DFT results

crystal, symmetry, method, result
tetragonal NaNpS2, I4_1/amd, r2SCAN, μ_0M_s 0.49 T
rhombohedral Ti3TaFe8, R3m, r2SCAN, μ_0M_s 1.03 T; DOS spin polarization at EF -10 %